Simulation summary

At the HSE06 ΔSCF on r2SCAN geometries level, Bi substituting for B in cubic BAs in F-43m (charge +2, atom: Bi with 4 As at 2.51 Å, part of the defect) (remark: such values missed their lab check, which had only other elements; one k-point can split like atoms by about 0.3 eV; the frozen core may make Bi's shifts too large) shows a Bi 4f core-level shift with respect to Bi_B in the 0 charge state of 1.90 eV.
According to HSE06 ΔSCF on r2SCAN geometries, a defect pair of a Bi substitutional and a N substitutional in α-Ge (at the measured lattice, charge 0, atom: Bi with 3 Ge at 2.69 to 2.70 Å and 1 N at 3.00 Å, part of the defect) (remark: such values missed their lab check, which had only other elements; one k-point can split like atoms by about 0.3 eV; the frozen core may make Bi's shifts too large) has a Bi 4f core-level shift with respect to Bi_Ge in the +1 charge state of -0.81 eV.